At the HSE level, a substitutional yttrium dopant in silicon-I (charge 0, spin 1/2, about C1 symmetry, nucleus: Si with 4 Si at 2.35 to 2.36 Å, 5.33 Å from the atom with the most spin) (remark: sensitive to the k-mesh; the isotropic part lacks core polarization) shows a ²⁹Si principal hyperfine coupling constant (smallest in magnitude) of -24.5 MHz, an intermediate-magnitude principal value of the ²⁹Si hyperfine tensor of -24.8 MHz and a ²⁹Si HF tensor principal value Aii (largest in magnitude) of -35.3 MHz.

At the HSE level, a silicon vacancy paired with a hydrogen interstitial in 4H-silicon carbide (4H polytype, charge -1, spin 1, on the hexagonal site of Si, about C3v symmetry, nucleus: Si with 4 C at 1.88 to 1.89 Å, 4.65 Å from the atom with the most spin, mean of 3 alike) (remark: the isotropic part lacks core polarization) shows a ²⁹Si principal hyperfine coupling constant (smallest in magnitude) of -1.02 MHz, an intermediate-magnitude principal value of the ²⁹Si hyperfine tensor of -1.08 MHz and a ²⁹Si HF tensor principal value Aii (largest in magnitude) of -1.94 MHz.

According to HSE, a carbon-for-nitrogen substitution paired with a germanium-for-silicon substitution in β-silicon nitride (charge 0, spin 1/2, on the N site with 3 Si at a mean 1.73 Å, about Cs symmetry, nucleus: Si with 3 N at 1.73 Å and 1 C at 1.80 Å, 1.8 Å from the atom with the most spin, mean of 2 alike) (remark: the isotropic part lacks core polarization) has a ²⁹Si principal hyperfine coupling constant (smallest in magnitude) of 35.0 MHz, an intermediate-magnitude principal value of the ²⁹Si hyperfine tensor of 38.0 MHz and a ²⁹Si HF tensor principal value Aii (largest in magnitude) of 39.7 MHz.

At the HSE level, P on Si's site next to interstitial H in α-quartz SiO2 (P3221) (charge -1, spin 1/2, about C1 symmetry, nucleus: Si with 4 O at 1.59 to 1.63 Å, 2.97 Å from the atom with the most spin) (remark: this charge is never the stable one; the isotropic part lacks core polarization) shows a ²⁹Si principal hyperfine coupling constant (smallest in magnitude) of -11.1 MHz, an intermediate-magnitude principal value of the ²⁹Si hyperfine tensor of -11.8 MHz and a ²⁹Si HF tensor principal value Aii (largest in magnitude) of -16.2 MHz.